First-principles data

| crystal | symmetry | system | theory | percentage ratio of third-order to harmonic forces under classical thermal sampling | percent of heat-carrying phonon scattering due to four-phonon processes | percentage contribution of tunneling to thermal conductivity |
|---|---|---|---|---|---|---|
| Ba2SiO2S2 | P21/m | at 600 K | r2SCAN meta-GGA | 24 | 15 | 16 |
| MnCO3 | P2/c | at 600 K | r2SCAN+U | 18 | 33 | 28 |
| ilmenite-type MnGeO₃ | - | calculated at 600 K | r2SCAN+U | 18 | 11 | 12 |
| GaNiEr₃S₇ | P6₃ | calculated at 600 K | r2SCAN meta-GGA | 25 | 10 | 27 |
| SnSrS₂ | P2₁/c | calculated at 300 K | r2SCAN+rVV10 | 23 | 6 | 6 |
| VCu₃Te₂S₂ | Cmm2 | calculated at 300 K | r2SCAN meta-GGA | 20 | 13 | 1 |
| Ca2NiMnO6 | P312 | at 300 K | r2SCAN+U | 14 | 6 | 2 |
| WSrN₃ | C2/m | calculated at 300 K | r2SCAN meta-GGA | 14 | 4 | 2 |
| HgMgTe₂ | R3m | calculated at 300 K | r2SCAN+rVV10 | 27 | 35 | 5 |
| cotunnite HfO2 | Pnma | at 300 K | r2SCAN meta-GGA | 10 | 10 | 6 |
| Mg₂BaP₂ | P-3m1 | calculated at 600 K | r2SCAN+rVV10 | 25 | 8 | 4 |
| SnPb₂O₄ | P4₂/mbc | calculated at 300 K | r2SCAN meta-GGA | 17 | 14 | 10 |
| AlNiLa₃S₇ | P6₃ | calculated at 300 K | r2SCAN meta-GGA | 18 | 4 | 11 |
| ZnTiN2 | Pna21 | at 600 K | r2SCAN meta-GGA | 23 | 9 | 3 |
| Y₂SiO₇C | P-1 | calculated at 600 K | r2SCAN meta-GGA | 18 | 14 | 22 |
| δ′-Ti2N | I41/amd | at 600 K | r2SCAN meta-GGA | 17 | 5 | 1 |
| Ba₂SiTe₂S₂ | P2₁/m | calculated at 600 K | r2SCAN+rVV10 | 27 | 15 | 16 |
| Sr2Zn2O2TeSe | P3m1 | at 300 K | r2SCAN meta-GGA | 22 | 10 | 2 |
| ZrAsO₄ | Cm | calculated at 300 K | r2SCAN meta-GGA | 15 | 16 | 7 |
| Ga₂BaO₄ | P6₃ | calculated at 300 K | r2SCAN meta-GGA | 17 | 17 | 49 |
| Sc₄N₂S₃ | C2/m | calculated at 300 K | r2SCAN meta-GGA | 15 | 10 | 2 |
| ZnMgS₂ | P3m1 | calculated at 300 K | r2SCAN meta-GGA | 21 | 10 | 0.00 |
| Pt₂NiSe₆ | C2/m | calculated at 600 K | r2SCAN+rVV10 | 22 | 11 | 1 |
| CuTi₂ | I4/mmm | calculated at 300 K | r2SCAN meta-GGA | 13 | 12 | 2 |